DFT results

| Compound | Space group | Theory | Volume [Å³/atom] |
|---|---|---|---|
| Pb$_{2}$CdSnS$_{4}$ (lead cadmium tin sulfide) | Imm2 | r²SCAN | 24.7 |